WPt2Si3 in Pmc21, #26
functional: r2SCAN
remark: metallic, and in good metals electrons carry most of the heat
B/G: 2.04
speed of sound (longitudinal): 5.37 km s⁻¹
transverse speed of sound: 2.93 km s⁻¹
average elastic wave velocity vm: 3.26 km s⁻¹
Debye temperature: 396 K
minimum lattice thermal conductivity κ_min: 1.0 W/m·K

C36 HfZn2 in P63/mmc
functional: r2SCAN
remark: metallic, and in good metals electrons carry most of the heat
B/G: 1.62
speed of sound (longitudinal): 4.59 km s⁻¹
transverse speed of sound: 2.67 km s⁻¹
average elastic wave velocity vm: 2.96 km s⁻¹
Debye temperature: 349 K
minimum lattice thermal conductivity κ_min: 0.87 W/m·K
measured: HfZn2 (cubic Laves, MgCu2 type, Fd-3m): Debye temperature 289 K (calorimetric, low-temperature heat capacity)

DyPtSb in F-43m, #216
functional: r2SCAN
B/G: 2.04
speed of sound (longitudinal): 4.03 km s⁻¹
transverse speed of sound: 2.19 km s⁻¹
average elastic wave velocity vm: 2.45 km s⁻¹
Debye temperature: 254 K
minimum lattice thermal conductivity κ_min: 0.57 W/m·K

Nb5Ir in Cmmm
functional: r2SCAN
remark: metallic, and in good metals electrons carry most of the heat
B/G: 2.53
speed of sound (longitudinal): 5.53 km s⁻¹
transverse speed of sound: 2.82 km s⁻¹
average elastic wave velocity vm: 3.16 km s⁻¹
Debye temperature: 364 K
minimum lattice thermal conductivity κ_min: 0.93 W/m·K